Task: estimate the GGA-PBEsol result for CoPd₂ (space group Pnma).
Answer: DOS within ~0.4 eV of E_F 1.169 states/eV per atom, spin polarisation in the vicinity of the Fermi level -61.78 % and max. atomic spin moment m_s 1.983 Bohr magnetons

Q: What does r2SCAN meta-GGA give for Ag₉Al₅In (space group R3) (remark: doubtful)?
A: The DOS within ~0.4 eV of E_F is 0.254 states/eV per atom.

Q: What does r2SCAN meta-GGA give for Zr4Ta2SiC4 (space group C2/m)?
A: The DOS within ~0.4 eV of E_F is 0.315 states/eV per atom.

Task: estimate the WC result for Ti₂NiF₉ (space group P3̄m1).
Answer: DOS within ~0.4 eV of E_F 0.687 states/eV per atom, spin polarisation in the vicinity of the Fermi level 3.74 % and max. atomic spin moment m_s 1.494 Bohr magnetons